Compound, System, Theory, Remark, Transition-state energy relative to the gas-phase reactant [eV]
the reaction NH3* → NH2* + H* on Rh(211) precovered with 1.7 (MeCp) per nm², 1.78 nm² cell, RPBE//rev-vdW-DF2, the layer has a lower arrangement that the search missed; any barrier to entering the layer is left out, 0.82
elementary step NH3* → NH2* + H* on Mo(321) precovered with 2.4 cyclopentadienyl groups per nm², 1.67 nm² cell, r2SCAN+rVV10//rev-vdW-DF2, the same calculation in rev-vdW-DF2 missed its lab check on clean surfaces' barriers; the layer has a lower arrangement that the search missed; any barrier to entering the layer is left out, -0.08
reaction Ir(Me-amd)(CO)2* → Ir(CO)2* + Me-amd* on Ir(111) precovered with 7.4 O per nm², "1.61 nm² cell, Me-amd: N,N'-dimethylacetamidinate", RPBE//rev-vdW-DF2, DFT didn't follow the whole path, 1.30
reaction Ru(cymene)(tmm)* → Ru(tmm)* + cymene* on Ru(0001) precovered with 7.5 O per nm², "1.59 nm² cell, cymene: p-cymene, tmm: trimethylenemethane", r2SCAN+rVV10//rev-vdW-DF2, "the same calculation in rev-vdW-DF2 missed its lab check on clean surfaces' barriers; the path may rise further; any barrier to entering the layer is left out; only an estimate, as no saddle converged", -0.29